Calculated properties

Q: What does scalar-relativistic PBE0 give for the isolated neutral Na–Te diatomic system (state: lowest found, energy reference: free atoms) (remark: not checked against measurements)?
A: The pair potential V(r) at r = 1.3 Å is 28.04 eV, the pair potential V(r) at r = 1.4 Å is 19.29 eV, the pair potential V(r) at r = 1.5 Å is 13.36 eV, the pair potential V(r) at r = 1.6 Å is 9.181 eV, the pair potential V(r) at r = 1.8 Å is 3.911 eV and the pair potential V(r) at r = 2 Å is 1.052 eV.

Task: estimate the scalar-relativistic CCSD(T) result for the isolated neutral Cr–In diatomic system (state: lowest found, energy reference: free atoms) (remark: not checked against measurements).
Answer: pair potential V(r) at r = 2.6 Å -1.051 eV

Q: What does scalar-relativistic ωB97M-V give for the isolated neutral N–Tl diatomic system (state: lowest found, energy reference: free atoms) (remark: not checked against measurements)?
A: The pair potential V(r) at r = 0.2 Å is 8916.0 eV, the pair potential V(r) at r = 0.25 Å is 5542.2 eV, the pair potential V(r) at r = 0.3 Å is 3609.4 eV, the pair potential V(r) at r = 0.35 Å is 2431.7 eV, the pair potential V(r) at r = 0.4 Å is 1701.4 eV and the pair potential V(r) at r = 0.45 Å is 1227.4 eV.

Q: What does scalar-relativistic PBE0 give for the isolated neutral Hf–Re diatomic system (state: lowest found, energy reference: free atoms) (remark: not checked against measurements; lacks spin-orbit coupling, which matters here)?
A: The pair potential V(r) at r = 1.8 Å is 0.243 eV and the pair potential V(r) at r = 2 Å is -2.376 eV.

Q: What does scalar-relativistic ωB97M-V give for an isolated pair of neutral Kr and Te atoms (lowest electronic state found, relative to the separate atoms) (remark: not checked against measurements)?
A: The pair potential V(r) at r = 1.3 Å is 75.66 eV, the pair potential V(r) at r = 1.4 Å is 52.31 eV, the pair potential V(r) at r = 1.5 Å is 36.03 eV, the pair potential V(r) at r = 1.6 Å is 24.73 eV, the pair potential V(r) at r = 1.8 Å is 11.57 eV and the pair potential V(r) at r = 2 Å is 5.436 eV.

Q: What does scalar-relativistic MP2 give for the isolated neutral H–Cd diatomic system (state: lowest found, energy reference: free atoms) (remark: not checked against measurements)?
A: The pair potential V(r) at r = 1.2 Å is 2.476 eV, the pair potential V(r) at r = 1.3 Å is 1.112 eV, the pair potential V(r) at r = 1.4 Å is 0.284 eV and the pair potential V(r) at r = 1.5 Å is -0.186 eV.

Q: What does scalar-relativistic ωB97M-V give for the isolated neutral Cl–Fe diatomic system (state: lowest found, energy reference: free atoms) (remark: not checked against measurements)?
A: The pair potential V(r) at r = 0.2 Å is 8445.8 eV, the pair potential V(r) at r = 0.25 Å is 5311.2 eV, the pair potential V(r) at r = 0.3 Å is 3474.9 eV, the pair potential V(r) at r = 0.35 Å is 2351.1 eV, the pair potential V(r) at r = 0.4 Å is 1633.0 eV and the pair potential V(r) at r = 0.45 Å is 1168.7 eV.

Task: estimate the scalar-relativistic r2SCAN result for the isolated neutral O–S diatomic system (state: lowest found, energy reference: free atoms) (remark: not checked against measurements).
Answer: pair potential V(r) at r = 0.1 Å 9594.4 eV, pair potential V(r) at r = 0.125 Å 6741.3 eV, pair potential V(r) at r = 0.15 Å 4987.3 eV, pair potential V(r) at r = 0.2 Å 2989.1 eV, pair potential V(r) at r = 0.25 Å 1902.8 eV and pair potential V(r) at r = 0.3 Å 1259.2 eV